{"formula": "amorphous SiO₂ with 4.1 OH/nm²", "case": "band of the antisymmetric Si-C stretch of CH3 bonded to Si (mixed with the skeletal bend at Si bonded to two C and two O; rock of CH3 bonded to Si; one mode per cell) at the reacting site after the step O-H* + O-SiMe2(NMe2)* → (O)2SiMe2* + HNMe2 (earlier: SiMe2(NMe2)2 binds at O-H and loses NMe2 as HNMe2), in-plane cell area of 1.5 nm²", "xc": "rev-vdW-DF2", "remark": "not checked against measurements; one small patch, and a learned potential made the glass; the product may have lower forms", "infrared intensity per cell for polarization perpendicular to the surface [km/mol]": 13}
{"formula": "reaction HCl + [Ga(OH)₃(NH₂)]⁻ → NH₃ + [GaCl(OH)₃]⁻ in aqueous solution", "case": "1 mol dm⁻³ in pure water, undissociated forms, no explicit solvent", "xc": "LC-ωPBE-D3(BJ)/SMD//B3LYP-D4", "remark": "checked against only a few measurements", "G(products) − G(reactants) at 25 °C [kJ/mol]": -125.5}
{"formula": "low-density amorphous InGaZnO₄ (4.75 g/cm³)", "case": "Zn atom (bonded to 4 O; 3.87 Å from the defect) at an O vacancy holding one H (charge -1; as H on metal; the missing O was bonded to 2 In and 1 Ga; nearest metals Ga at 1.8 Å, In at 2.2 Å, Zn at 2.7 Å, Ga at 3.0 Å and In at 3.2 Å)", "xc": "HSE06 on r²SCAN geometries", "remark": "such values missed their lab check; a learned potential made the glass; it may ionize in a larger cell; metals trap two of the electrons, and in HSE06 such forms are almost never as stable as charge +1", "zinc-67 quadrupolar coupling C_Q [MHz]": 16.4}
{"formula": "amorphous In-Ga oxide (In:Ga = 1:5)", "case": "O atom (of a hydroxyl; neighbours Ga at 1.98 Å (which has 5 O), Ga at 2.24 Å (5 O), In at 2.27 Å (6 O); H at 0.973 Å; 0.97 Å from the defect) at interstitial H (charge -1; as a hydroxyl; nearest metals Ga at 2.5 Å, In at 2.5 Å, Ga at 2.5 Å, Ga at 2.8 Å and In at 2.9 Å)", "xc": "HSE06 ΔSCF on r²SCAN geometries", "remark": "a learned potential made the glass; metals trap two of the electrons, and in HSE06 such forms are almost never as stable as charge +1; without the cell's charged background, about 0.2 eV higher per unit of positive charge", "O 1s XPS binding energy shift vs. the mean over O atoms in the defect-free film [eV]": 1.32}